Calculated properties

Q: What does DFT-r2SCAN give for Heᵢ diffusion in rhombohedral lanthanum aluminate (R3̄c) (path: the lowest for long-range travel, charge 0) (remark: rough, as the host's stress is far from linear; depends on the cell's size; not checked against measurements)?
A: The migration volume ΔV_m = ∂E_m/∂P is 2.1 Å3, the biaxial strain sensitivity of the activation energy for migration, (001) plane, tension positive is -145 meV/%, the lowest (signed) strain coefficient of the migration energy among orientations, under uniaxial tension along [100] is -184 meV/% and the maximum strain derivative of the migration barrier over orientations, uniaxial stress along [100] (tensile strain positive) is 43 meV/%.

Q: What does DFT-HSE06 give for Kᵢ diffusion in zinc-blende indium phosphide (path: the lowest for long-range travel, charge +1) (remark: the same calculation in r2SCAN missed its lab check)?
A: The migration volume ΔV_m = ∂E_m/∂P is 6.5 Å3, the biaxial strain sensitivity of the activation energy for migration, (001) plane, tension positive is -26 meV/%, the lowest (signed) strain coefficient of the migration energy among orientations, under uniaxial tension along [110] is -60 meV/% and the maximum strain derivative of the migration barrier over orientations, uniaxial stress along [110] (tensile strain positive) is 34 meV/%.